First-principles data

Within DFT (LDA), a (100)-oriented tetragonal CuAuSn surface (I4/mmm, #139) (4.1 Å film) is found to have a surface energy per unit area of 1.37 J/m².
Within DFT (PBEsol), the (100) surface of AcHO2 (P21) (12.7 Å film) is found to have a surface energy per unit area of 0.54 J/m².
Within HSE12s, a (001)-oriented orthorhombic Sc3BiTe2 surface (Immm, #71) (12.4 Å film) (remark: doubtful: it includes the strain energy of another functional's geometry) is found to have a surface energy per unit area of 0.69 J/m².
a (100)-oriented monoclinic Fe7Ga3 surface (C2/m, #12) (12.7 Å film) was studied in DFT (PBEsol), where its surface energy per unit area equals 2.04 J/m².
a (010)-oriented monoclinic ScHf5C6 surface (C2/m, #12) (4.9 Å film) was studied in PET-OMat-S (machine-learned potential), where its surface energy per unit area equals 3.52 J/m².
a (110)-oriented tetragonal Na2AgCl3 surface (I4/mmm, #139) (11.1 Å film) was studied in DFT (PBEsol), where its surface energy per unit area equals 0.16 J/m².
Within DFT (LDA), a (11-20)-oriented rhombohedral LaAgSeTe surface (R-3m, #166) (4.7 Å film) (remark: doubtful: it includes the strain energy of another functional's geometry) is found to have a surface energy per unit area of 0.46 J/m².
a (100)-oriented tetragonal In2GaP2As surface (I-4m2, #119) (8.2 Å film) was studied in TPSS (remark: doubtful: it includes the strain energy of another functional's geometry), where its surface energy per unit area equals 0.52 J/m².